Calculated properties

formula	space group	system	measured	method	result
dicalcium stannate (Ca2SnO4)	Pbam	P = 12 GPa	Ca2SnO4 (Pbam) at ambient pressure: band gap 5.05 eV	RS-DDH	theoretical smallest direct gap 5.907 eV
NaLa2C3O9F	P-6m2	-	-	LDA	theoretical smallest direct gap 3.820 eV
Si3GeC6	Cm	(100)-plane biaxial strain: +1.5%	-	HSE06	theoretical smallest direct gap 1.901 eV; energy relative to the unstrained cell 7.180 meV/atom; mean in-plane stress, positive in tension 7.458 GPa
magnesium metasilicate (MgSiO3)	R32	P = 2 GPa	MgSiO3 (enstatite, Pbca) at ambient pressure: band gap 8.8 eV (300 K, normal-incidence specular reflectance)	SCAN	theoretical smallest direct gap 6.426 eV
Mg3Sn3Zn2O8	P4mm	-	-	M05-2X	theoretical smallest direct gap 5.156 eV
LiCd2GaS4	I-42m	-	-	SG4	theoretical smallest direct gap 1.973 eV
half-Heusler TiPtGe	F-43m	(110)-plane biaxial strain: +3%	-	evGW0@r²SCAN	theoretical smallest direct gap 1.953 eV
GaBNP	P3m1	P = 4 GPa	-	r²SCANh	theoretical smallest direct gap 1.442 eV
Cu3TaTe4	P-43m	-	-	mBJ	theoretical smallest direct gap 1.757 eV
GaAlAs2	Pmm2	-	-	HSE06	theoretical smallest direct gap 2.009 eV
Al3PAs2	P3m1	(0001)-plane biaxial strain: +2.4%	-	DD-r²SCANH	theoretical smallest direct gap 2.794 eV
γ-copper monobromide	F-43m	-	band gap 3.08 eV	SOGGA	theoretical smallest direct gap 0.438 eV